DFT-PBEsol gives F (CN = 3) in HfO2 (t = 2.4 nm) on a SiO2 IL (tIL = 1 nm, dipole = +0.2 V) an equivalent oxide thickness of 1.54 nm.